Simulation summary

Crystal & Case & Method & Remark & Result \\
\hline
amorphous Ga-Zn oxide (Ga:Zn = 2:1) & Ga atom (neighbours O at 1.89, 1.89 and 1.91 Å; nearest metal Ga at 2.78 Å; 1.73 Å from the defect) with the most spin in its sphere at an O vacancy (charge +1; the missing O was bonded to 2 Ga and 1 Zn; nearest metals Zn at 1.6 Å, Ga at 1.7 Å, Ga at 2.7 Å, Ga at 3.2 Å and Ga at 3.5 Å) & r²SCAN & a learned potential made the glass; this form is never the stable one in HSE06 & s contribution to the local spin moment in the PAW sphere 0.121 electrons; p-projected spin density integrated over the atomic PAW sphere 0.120 electrons; d component of the site-projected spin magnetisation (PAW sphere) 0.003 electrons \\
amorphous In-Zn oxide (In:Zn = 1:5) & O atom (neighbours Zn at 1.90 Å (which has 3 O), Zn at 1.94 Å (4 O), Zn at 2.00 Å (4 O), In at 2.26 Å (5 O); 2.7 Å from the defect) at an O vacancy holding two H (charge +1; as two H on metals; the missing O was bonded to 4 Zn; nearest metals Zn at 1.8 Å, Zn at 1.9 Å, Zn at 2.3 Å, Zn at 2.4 Å and Zn at 3.1 Å) & r²SCAN & a learned potential made the glass; the structure isn't a minimum in HSE06; this form is never the stable one in HSE06 & s contribution to the local spin moment in the PAW sphere 0.001 electrons; p-projected spin density integrated over the atomic PAW sphere 0.066 electrons \\
non-crystalline In–Ga–Zn oxide with [In]:[Ga]:[Zn] = 2:1:2 & In atom (neighbours O at 2.11, 2.19, 2.20, 2.20, 2.21 and 2.62 Å; nearest metal Zn at 3.09 Å; 4.89 Å from the defect) at an O vacancy (charge +1; the missing O was bonded to 2 In and 2 Zn; nearest metals In at 2.3 Å, In at 2.3 Å, Zn at 2.7 Å, Zn at 3.1 Å and In at 3.7 Å) & r²SCAN & a learned potential made the glass; it may ionize in a larger cell; this form is never the stable one in HSE06 & s contribution to the local spin moment in the PAW sphere 0.009 electrons; p-projected spin density integrated over the atomic PAW sphere 0.002 electrons; d component of the site-projected spin magnetisation (PAW sphere) 0.000 electrons \\
amorphous InGaZnO$_{4}$ & In atom (neighbours O at 2.02, 2.07, 2.14, 2.18 and 2.28 Å; nearest metal Zn at 3.03 Å; 2.74 Å from the defect) at an O vacancy holding one H (charge 0; as H on metal; the missing O was bonded to 2 In and 1 Ga; nearest metals Ga at 2.1 Å, Ga at 2.3 Å, In at 2.5 Å, In at 2.7 Å and In at 3.4 Å) & HSE06 on r2SCAN geometries & a learned potential made the glass; it may ionize in a larger cell; this form is never the stable one in HSE06 & s contribution to the local spin moment in the PAW sphere 0.007 electrons; p-projected spin density integrated over the atomic PAW sphere 0.003 electrons; d component of the site-projected spin magnetisation (PAW sphere) 0.001 electrons \\
amorphous Ga-Zn oxide (Ga:Zn = 1:5) & O atom (neighbours Zn at 1.94 Å (which has 4 O), Ga at 1.94 Å (5 O), Zn at 1.95 Å (3 O), Zn at 2.04 Å (5 O); 4.56 Å from the defect) at an O vacancy holding one H (charge 0; as H on metal; the missing O was bonded to 1 Ga and 2 Zn; nearest metals Ga at 1.6 Å, Zn at 2.1 Å, Zn at 2.9 Å, Zn at 3.1 Å and Zn at 3.5 Å) & HSE06 on r2SCAN geometries & a learned potential made the glass; this form is never the stable one in HSE06 & s contribution to the local spin moment in the PAW sphere 0.003 electrons; p-projected spin density integrated over the atomic PAW sphere 0.042 electrons \\
amorphous In-Zn oxide (In:Zn = 1:1) & In atom (neighbours O at 2.09, 2.11, 2.11, 2.19 and 2.19 Å; nearest metal Zn at 3.00 Å; 2.99 Å from the defect) at interstitial H (charge 0; as H on metal; nearest metals Zn at 1.7 Å, Zn at 1.8 Å, In at 3.0 Å, In at 3.1 Å and Zn at 3.2 Å) & LAK on r2SCAN geometries & a learned potential made the glass; the structure isn't a minimum in HSE06; this form is never the stable one in HSE06 & s contribution to the local spin moment in the PAW sphere -0.002 electrons; p-projected spin density integrated over the atomic PAW sphere -0.003 electrons; d component of the site-projected spin magnetisation (PAW sphere) 0.000 electrons \\
non-crystalline In–Ga–Zn oxide with [In]:[Ga]:[Zn] = 1:3:2 & In atom (neighbours O at 2.05, 2.09, 2.10, 2.15 and 2.32 Å; nearest metal In at 3.20 Å; 4.94 Å from the defect) at an O vacancy (charge +1; the missing O was bonded to 2 Ga and 1 Zn; nearest metals Ga at 1.8 Å, Ga at 1.8 Å, Zn at 2.1 Å, Ga at 2.9 Å and Zn at 3.5 Å) & LAK on r2SCAN geometries & a learned potential made the glass; this form is never the stable one in HSE06 & s contribution to the local spin moment in the PAW sphere 0.001 electrons; p-projected spin density integrated over the atomic PAW sphere 0.001 electrons; d component of the site-projected spin magnetisation (PAW sphere) 0.000 electrons \\
Ga-Zn-O in the amorphous phase (Ga:Zn at. ratio 1:1) & O atom (neighbours Ga at 1.81 Å (which has 4 O), Ga at 1.82 Å (3 O), Zn at 2.00 Å (5 O); 3.13 Å from the defect) at an O vacancy (charge +1; the missing O was bonded to 2 Ga and 1 Zn; nearest metals Ga at 1.9 Å, Zn at 2.2 Å, Ga at 2.9 Å, Ga at 3.0 Å and Ga at 3.6 Å) & LAK on r2SCAN geometries & a learned potential made the glass; this form is never the stable one in HSE06 & s contribution to the local spin moment in the PAW sphere 0.005 electrons; p-projected spin density integrated over the atomic PAW sphere 0.089 electrons \\
non-crystalline In–Ga–Zn oxide with [In]:[Ga]:[Zn] = 5:1:6 & In atom (neighbours O at 1.98, 2.10, 2.10, 2.28 and 2.56 Å; nearest metal Ga at 3.08 Å; 2.72 Å from the defect) at an O vacancy holding one H (charge 0; as H on metal; the missing O was bonded to 3 In and 1 Ga; nearest metals In at 2.2 Å, Ga at 2.5 Å, In at 2.7 Å, In at 2.9 Å and Zn at 3.4 Å) & LAK on r2SCAN geometries & a learned potential made the glass; it may ionize in a larger cell; this form is never the stable one in HSE06 & s contribution to the local spin moment in the PAW sphere 0.003 electrons; p-projected spin density integrated over the atomic PAW sphere 0.001 electrons; d component of the site-projected spin magnetisation (PAW sphere) 0.000 electrons \\
Ga-Zn-O in the amorphous phase (Ga:Zn at. ratio 5:1) & Ga atom (neighbours O at 1.81, 1.83 and 1.86 Å; nearest metal Ga at 2.76 Å; 1.86 Å from the defect) at an O vacancy (charge +1; the missing O was bonded to 3 Ga; nearest metals Ga at 1.5 Å, Ga at 1.9 Å, Ga at 2.2 Å, Ga at 3.2 Å and Ga at 3.6 Å) & r²SCAN & a learned potential made the glass; this form is never the stable one in HSE06 & s contribution to the local spin moment in the PAW sphere 0.050 electrons; p-projected spin density integrated over the atomic PAW sphere 0.077 electrons; d component of the site-projected spin magnetisation (PAW sphere) 0.017 electrons \\
amorphous Ga2O3 & Ga atom (neighbours O at 1.84, 1.87, 1.87 and 1.89 Å; nearest metal Ga at 3.09 Å; 4.93 Å from the defect) at an O vacancy holding one H (charge 0; as H on metal; the missing O was bonded to 3 Ga; nearest metals Ga at 1.9 Å, Ga at 2.0 Å, Ga at 3.0 Å, Ga at 3.0 Å and Ga at 3.0 Å) & LAK on r2SCAN geometries & a learned potential made the glass; this form is never the stable one in HSE06 & s contribution to the local spin moment in the PAW sphere 0.008 electrons; p-projected spin density integrated over the atomic PAW sphere 0.005 electrons; d component of the site-projected spin magnetisation (PAW sphere) 0.001 electrons \\
non-crystalline In–Ga–Zn oxide with [In]:[Ga]:[Zn] = 1:2:1 & O atom (neighbours Ga at 1.92 Å (which has 4 O), In at 2.14 Å (4 O), In at 2.17 Å (6 O); 1.97 Å from the defect) at an O vacancy holding one H (charge 0; as H on metal; the missing O was bonded to 1 In and 2 Ga; nearest metals In at 1.7 Å, Ga at 1.8 Å, In at 2.7 Å, Ga at 2.8 Å and Ga at 3.3 Å) & r²SCAN & a learned potential made the glass; it may ionize in a larger cell; this form is never the stable one in HSE06 & s contribution to the local spin moment in the PAW sphere 0.007 electrons; p-projected spin density integrated over the atomic PAW sphere 0.080 electrons \\
non-crystalline In–Ga–Zn oxide with [In]:[Ga]:[Zn] = 4:1:1 & O atom (neighbours Ga at 1.84 Å (which has 4 O), Ga at 1.97 Å (4 O), In at 2.15 Å (5 O), Zn at 2.43 Å (4 O); 2.61 Å from the defect) at interstitial H (charge 0; as H on metal; nearest metals Zn at 1.8 Å, Zn at 2.3 Å, Zn at 2.3 Å, Ga at 2.3 Å and Ga at 2.5 Å) & HSE06 on r2SCAN geometries & a learned potential made the glass; the structure isn't a minimum in HSE06; this form is never the stable one in HSE06 & s contribution to the local spin moment in the PAW sphere 0.003 electrons; p-projected spin density integrated over the atomic PAW sphere 0.047 electrons \\
non-crystalline In–Ga–Zn oxide with [In]:[Ga]:[Zn] = 5:1:3 & Zn atom (neighbours O at 1.91, 1.96 and 1.97 Å; nearest metal Zn at 2.66 Å; 1.71 Å from the defect) at an O vacancy (charge +1; the missing O was bonded to 2 In and 2 Zn; nearest metals Zn at 1.7 Å, In at 2.1 Å, In at 2.2 Å, Zn at 2.9 Å and Zn at 3.4 Å) & HSE06 on r2SCAN geometries & a learned potential made the glass; the structure isn't a minimum in HSE06; it may ionize in a larger cell; this form is never the stable one in HSE06 & s contribution to the local spin moment in the PAW sphere 0.040 electrons; p-projected spin density integrated over the atomic PAW sphere 0.040 electrons; d component of the site-projected spin magnetisation (PAW sphere) 0.003 electrons \\
amorphous Ga-Zn oxide (Ga:Zn = 1:2) & H atom (neighbours Ga at 1.65 Å (which has 3 O), Zn at 1.95 Å (3 O), Zn at 2.25 Å (3 O); nearest O at 2.75 and 2.83 Å) at an O vacancy holding one H (charge 0; as H on metal; the missing O was bonded to 1 Ga and 3 Zn; nearest metals Ga at 1.8 Å, Zn at 2.1 Å, Zn at 2.2 Å, Zn at 3.0 Å and Ga at 3.3 Å) & HSE06 on r2SCAN geometries & a learned potential made the glass; this form is never the stable one in HSE06 & s contribution to the local spin moment in the PAW sphere 0.003 electrons \\
non-crystalline In–Ga–Zn oxide with [In]:[Ga]:[Zn] = 1:3:6 & O atom (neighbours Ga at 1.92 Å (which has 3 O), Zn at 1.95 Å (4 O), Zn at 2.09 Å (4 O), Zn at 2.11 Å (4 O); 2.79 Å from the defect) at an O vacancy (charge +1; the missing O was bonded to 1 In, 2 Ga and 1 Zn; nearest metals Ga at 1.7 Å, Zn at 2.2 Å, In at 2.6 Å, Ga at 2.8 Å and Ga at 3.1 Å) & r²SCAN & a learned potential made the glass; this form is never the stable one in HSE06 & s contribution to the local spin moment in the PAW sphere 0.010 electrons; p-projected spin density integrated over the atomic PAW sphere 0.056 electrons \\
amorphous In-Ga oxide (In:Ga = 1:5) & O atom (neighbours Ga at 1.83 Å (which has 3 O), Ga at 1.84 Å (4 O), In at 2.16 Å (5 O); 3.55 Å from the defect) at an O vacancy holding one H (charge 0; as H on metal; the missing O was bonded to 3 Ga; nearest metals Ga at 1.8 Å, Ga at 2.0 Å, Ga at 2.7 Å, Ga at 3.1 Å and Ga at 3.4 Å) & r²SCAN & a learned potential made the glass; this form is never the stable one in HSE06 & s contribution to the local spin moment in the PAW sphere 0.009 electrons; p-projected spin density integrated over the atomic PAW sphere 0.059 electrons \\
In-Zn-O in the amorphous phase (In:Zn at. ratio 5:1) & In atom (neighbours O at 2.01, 2.11, 2.12, 2.14 and 2.21 Å; nearest metal In at 3.15 Å; 5.15 Å from the defect) at an O vacancy (charge +1; the missing O was bonded to 1 In and 2 Zn; nearest metals Zn at 1.8 Å, In at 2.0 Å, Zn at 2.3 Å, In at 3.1 Å and In at 3.6 Å) & HSE06 on r2SCAN geometries & a learned potential made the glass; it may ionize in a larger cell; this form is never the stable one in HSE06 & s contribution to the local spin moment in the PAW sphere 0.002 electrons; p-projected spin density integrated over the atomic PAW sphere 0.002 electrons; d component of the site-projected spin magnetisation (PAW sphere) 0.001 electrons \\
In-Zn-O in the amorphous phase (In:Zn at. ratio 1:3) & In atom (neighbours O at 2.14, 2.15, 2.16, 2.18, 2.39 and 2.46 Å; H at 2.13 Å; nearest metal Zn at 2.99 Å; 2.13 Å from the defect) at interstitial H (charge 0; as H on metal; nearest metals Zn at 1.7 Å, Zn at 1.9 Å, In at 2.1 Å, In at 2.7 Å and Zn at 3.1 Å) & r²SCAN & a learned potential made the glass; the structure isn't a minimum in HSE06; this form is never the stable one in HSE06 & s contribution to the local spin moment in the PAW sphere -0.004 electrons; p-projected spin density integrated over the atomic PAW sphere 0.003 electrons; d component of the site-projected spin magnetisation (PAW sphere) 0.008 electrons \\
In-Ga-O in the amorphous phase (In:Ga at. ratio 1:1) & In atom (neighbours O at 2.11, 2.12, 2.14, 2.15 and 2.28 Å; nearest metal Ga at 3.15 Å; 4.41 Å from the defect) at an O vacancy (charge +1; the missing O was bonded to 1 In and 2 Ga; nearest metals Ga at 1.9 Å, Ga at 2.0 Å, In at 2.5 Å, In at 2.9 Å and Ga at 3.2 Å) & r²SCAN & a learned potential made the glass; it may ionize in a larger cell; this form is never the stable one in HSE06 & s contribution to the local spin moment in the PAW sphere 0.005 electrons; p-projected spin density integrated over the atomic PAW sphere 0.002 electrons; d component of the site-projected spin magnetisation (PAW sphere) 0.001 electrons \\
In-Zn-O in the amorphous phase (In:Zn at. ratio 1:2) & In atom (neighbours O at 2.05, 2.05, 2.14, 2.19 and 2.35 Å; nearest metal Zn at 2.84 Å; 4.97 Å from the defect) at an O vacancy holding one H (charge 0; as H on metal; the missing O was bonded to 1 In and 3 Zn; nearest metals In at 1.9 Å, Zn at 1.9 Å, In at 2.4 Å, In at 2.6 Å and Zn at 3.2 Å) & LAK on r2SCAN geometries & a learned potential made the glass; it may ionize in a larger cell; this form is never the stable one in HSE06 & s contribution to the local spin moment in the PAW sphere 0.001 electrons; p-projected spin density integrated over the atomic PAW sphere 0.001 electrons; d component of the site-projected spin magnetisation (PAW sphere) 0.000 electrons \\
amorphous In-Zn oxide (In:Zn = 2:1) & In atom (neighbours O at 2.07, 2.10, 2.11 and 2.33 Å; nearest metal In at 3.09 Å; 2.16 Å from the defect) at an O vacancy holding one H (charge 0; as H on metal; the missing O was bonded to 4 In; nearest metals In at 2.0 Å, In at 2.2 Å, In at 2.2 Å, In at 2.7 Å and Zn at 3.6 Å) & LAK on r2SCAN geometries & a learned potential made the glass; it may ionize in a larger cell; this form is never the stable one in HSE06 & s contribution to the local spin moment in the PAW sphere 0.042 electrons; p-projected spin density integrated over the atomic PAW sphere 0.040 electrons; d component of the site-projected spin magnetisation (PAW sphere) 0.007 electrons \\
amorphous In-Ga oxide (In:Ga = 3:1) & O atom (neighbours Ga at 1.89 Å (which has 3 O), In at 2.21 Å (5 O), In at 2.29 Å (6 O), In at 2.37 Å (6 O); 2.66 Å from the defect) at an O vacancy (charge +1; the missing O was bonded to 3 In and 1 Ga; nearest metals Ga at 1.9 Å, In at 2.1 Å, In at 2.4 Å, In at 2.5 Å and In at 3.7 Å) & LAK on r2SCAN geometries & a learned potential made the glass; this form is never the stable one in HSE06 & s contribution to the local spin moment in the PAW sphere 0.006 electrons; p-projected spin density integrated over the atomic PAW sphere 0.059 electrons \\
amorphous In-Ga-Zn oxide (In:Ga:Zn = 1:1:2) & Zn atom (neighbours O at 1.94, 1.99, 2.07 and 2.08 Å; H at 1.86 Å; nearest metal Zn at 2.90 Å; 1.86 Å from the defect) at an O vacancy holding two H (charge +1; as two H on metals; the missing O was bonded to 1 Ga and 2 Zn; nearest metals Ga at 1.9 Å, Zn at 2.0 Å, Zn at 2.2 Å, Zn at 3.2 Å and Ga at 3.3 Å) & LAK on r2SCAN geometries & a learned potential made the glass; the structure isn't a minimum in HSE06; this form is never the stable one in HSE06 & s contribution to the local spin moment in the PAW sphere -0.007 electrons; p-projected spin density integrated over the atomic PAW sphere -0.001 electrons; d component of the site-projected spin magnetisation (PAW sphere) 0.054 electrons \\